Sc2PTe2 [R-3m], sheet, 2 layers by rVV10 => density of states N(E) averaged over approximately E<sub>F</sub> ± 0.2 eV 0.525 states/eV per atom
orthorhombic SrMgGe(100) [Pnma], thickness t = 11.6 Å by HISS (remark: doubtful: it includes the strain energy of another functional's geometry) => surface formation energy 1.16 J/m2
monoclinic Sc<sub>2</sub>CrF<sub>8</sub>(110) [C2/m], thickness t = 5.1 Å by HSE => mean NN distance 1.926 Å, distance between the top and bottom atomic planes of the slab 5.727 Å, shortest nearest-neighbor distance 1.808 Å
monoclinic Pt<sub>3</sub>Pd<sub>4</sub>Au [C2/m], neutral Pd-on-Au antisite defect, 32-atom simulation cell, with respect to the elemental phases by PET-OMAD-S (machine-learned potential) => energy of formation 0.01 eV
monoclinic FeAuSb<sub>4</sub>(010) [P2<sub>1</sub>/c], thickness t = 9.6 Å by GGA-PBEsol => surface formation energy 0.70 J/m2
rhombohedral RhPt<sub>4</sub> [R-3m], Ir dopant on a Pt site (next to 12 Pt), on 1 of 28 sublattice sites by r²SCAN => density of states N(E) averaged over approximately E<sub>F</sub> ± 0.4 eV 1.485 states/eV per atom
monoclinic La<sub>4</sub>Ir<sub>4</sub>ZnPd<sub>3</sub> [P2/m] by r²SCAN => bulk modulus B<sub>0</sub> 140 GPa
Sr2PdGa3 [P-6m2], (11-20) surface, 4.3 Å film by HSE => computed band gap 0.00 eV
tetragonal LaMnTiGe<sub>2</sub> [I-4m2] by MACE-MPA-0 (machine-learned potential) => Hill shear modulus 48.37 GPa, VRH Young's modulus 121.9 GPa, second-order elastic constant C<sub>11</sub> 132.9 GPa, second-order elastic constant C<sub>12</sub> 53.42 GPa, second-order elastic constant C<sub>13</sub> 64.57 GPa, second-order elastic constant C<sub>33</sub> 132.6 GPa
monoclinic ordered In<sub>0.5</sub>Ga<sub>2.5</sub>NAs<sub>2</sub> [Pm], Se dopant on an As site (site 3 of 4), on 1 of 8 sublattice sites by HSE (remark: doubtful: it includes the strain energy of another functional's geometry) => substitution energy E<sub>sub</sub> -0.39 eV
Ag2HgGeS4 [I-42m], O substituting for S, 1 in 16 by RS-DDH+SOC => computed largest energy gap near the Fermi level 1.075 eV, computed E<sub>gap</sub> (HOMO-LUMO) 1.075 eV
tetragonal YB<sub>4</sub> [P4/mbm], vanadium dopant on an Y site, on 1 of 8 sublattice sites by GGA-PBEsol => lattice parameter a 7.038 Å, length of lattice vector c 3.976 Å, change in average atomic volume -1.067 %